Calculated properties

- Ir (iridium) in Fm-3m, #225, Cl-O pair (Cl off-centre on a vacant Ir site and O off-centre on a vacant Ir site), supercell, N_sites = 108: r²SCAN (remark: not checked against measurements; may include binding to the vacancies beside the guests; the two sharing one site, which wasn't tried, may be lower; the interaction reaches far, so further shells and periodic images may matter; only an order of magnitude, with no vibrational entropy) log10 of the equilibrium pairing constant (the pairs' concentration over the product of the lone atoms', all per host atom, in dilute solution at 100 °C) 25.7, log10 of the equilibrium pairing constant (the pairs' concentration over the product of the lone atoms', all per host atom, in dilute solution at 400 °C) 14.1
- non-defective O atom near the Si4O5N2/Si(001) interface, 0.6 Å into the Si from interface 2, total charge +1, reaction: H in a bond of the channel → H on the interface's O: r²SCAN (remark: one path at one site in one model; an end point may not be fully relaxed; not checked against measurements) reverse barrier 1.40 eV
- amorphous In-Ga-Zn-O (In:Ga:Zn = 3:2:1), O atom (of a hydroxyl; neighbours Ga at 2.05 Å (which has 5 O), In at 2.25 Å (3 O), In at 2.28 Å (6 O); H at 1.021 Å; 1.02 Å from the defect) at interstitial H (charge -1; as a hydroxyl; nearest metals Ga at 2.3 Å, Ga at 2.5 Å, In at 2.6 Å, In at 3.1 Å and In at 3.2 Å): HSE06 ΔSCF on r²SCAN geometries (remark: a learned potential made the glass; metals trap two of the electrons, and in HSE06 such forms are almost never as stable as charge +1; includes a lasting rearrangement of the glass; without the cell's charged background, about 0.2 eV higher per unit of positive charge) core-level O 1s binding-energy shift (relative to its element's mean in the defect-free film) 0.53 eV
- hexagonal La2O3 in P-3m1, F on O's site next to Zr on La's site, in its lowest form at each charge: DD-r²SCAN (remark: not checked against measurements) transition level above valence band (+2/+1) 5.14 eV, pressure coefficient of the transition level's height above the valence band (+2/+1) 4 meV/GPa, pressure coefficient of the transition level's depth below the conduction band (+2/+1) -1 meV/GPa
- bulk solid phase of CuCl in F-43m, etch reaction CuCl(s) + Hhfac(g) → Cu(hfac)(g) + HCl(g): rev-vdW-DF2//r²SCAN+rVV10 (remark: only r2SCAN+rVV10 has a lab check's verdict) overall reaction energy per atom removed 2.18 eV
- Si (elemental silicon), Si_{i}–Bi_{Si}, charge 0, spin 1/2, about Cs symmetry, nucleus: Si with 4 Si at 2.29 to 2.36 Å, 3.69 Å from the atom with the most spin, mean of 2 alike: HSE net spin on the atom (in its Voronoi cell) 0.018 electrons, net s spin on the atom (in its PAW sphere) 0.004 electrons, net p spin on the atom (in its PAW sphere) 0.005 electrons, net d spin on the atom (in its PAW sphere) 0.001 electrons
- gas-phase ligand exchange Ga(CH3)3 + Al(N(CH3)2)3 → Ga(N(CH3)2)(CH3)2 + Al(N(CH3)2)2(CH3): ωB97M-V//ωB97X-D3(BJ) (remark: not checked against measurements) reaction enthalpy at 298 K 13.6 kJ/mol, Gibbs energy of reaction at 100 °C and 1 bar 8.4 kJ/mol, Gibbs energy of reaction at 200 °C and 1 bar 6.7 kJ/mol, Gibbs energy of reaction at 300 °C and 1 bar 4.9 kJ/mol, Gibbs energy of reaction at 400 °C and 1 bar 3.1 kJ/mol
- Ca and Zr co-doped wurtzite GaN (16.7% and 16.7% of cation sites, respectively), (0001) epitaxial film, -2% biaxial strain, alloy modeled by one Ga32Ca8Zr8N48 SQS, polarization reversal of 48 formula units along the lowest path found without constraints: r²SCAN (remark: not checked against measurements) switching barrier 60.7 meV per formula unit